{"compound": "GaAl3As4", "space_group": "P-43m", "system": "Mg on Ga's site", "method": "DD-RSH-CAM", "acceptor level (0/−1) above Ev [eV]": 0.07, "acceptor level (0/−1) below Ec [eV]": 2.04}
{"compound": "ordered Cd0.8Zn0.2Te", "space_group": "R3m, No. 160", "system": "Te antisite on the Cd site (Te_Cd), at (0, 0, 0.2), Wyckoff 3a", "method": "r2SCAN+rVV10 with HSE06 band edges", "double donor level (+2/+1) above Ev [eV]": 0.14, "double donor level (+2/+1) below Ec [eV]": 1.43, "donor level (+1/0) above Ev [eV]": 0.45, "donor level (+1/0) below Ec [eV]": 1.13, "acceptor level (0/−1) above Ev [eV]": 1.07, "acceptor level (0/−1) below Ec [eV]": 0.50}
{"compound": "SrTe3O8", "space_group": "P4_2/m, No. 84", "system": "F replacing O (F_O), Wyckoff position 8k (0.19, 0.59, 0.19)", "method": "r2SCAN with HSE06 band edges", "transition level (+1/−1) above Ev [eV]": 2.42, "transition level (+1/−1) below Ec [eV]": 1.30}
{"compound": "melilite-type Ba2MgSi2O7", "system": "Ba monovacancy (V_Ba)", "method": "HSE", "remark": "further charges may be stable", "double acceptor level (−1/−2) above Ev [eV]": 1.34, "double acceptor level (−1/−2) below Ec [eV]": 4.92}